Within HSE06 ΔSCF on r²SCAN+rVV10 geometries, an F atom (bonded to Hf; one of 3 alike) of intact adsorbed HfF4 on dried amorphous SiO2, with strained, exposed Si and 1.4 free OH per nm² (coverage 0.69 per nm²) (remark: its lab check passed, but had no case like this; one small patch, and a learned potential made the glass; the surface is metastable, as it has a lower form; partly dissociated, with a bond stretched by over 18%; at best metastable, as a reacted form is lower) is found to have a F 1s core ionization energy (relative to the vacuum level of the surface with no adsorbate, calibrated using one experimental peak) of 690.87 eV.
An F atom (in F4HMoO; bonded to Mo, and to Hf of the surface; one of 2 alike) of the adsorbed product of the step O-MoF5* + H2O → O-MoF4(OH)* + HF (earlier: MoF6 binds at O-H and loses F as HF) on hydroxylated monoclinic HfO2(-111) surface (2.3 terminal OH/nm², 2.3 bridging OH/nm²) (coverage = 0.76/nm2) was studied in HSE06 ΔSCF on r²SCAN+rVV10 geometries (remark: its lab check passed, but had no case like this; the product may have lower forms), where its F 1s core ionization energy (relative to the vacuum level of the surface with no adsorbate, calibrated using one experimental peak) equals 690.14 eV.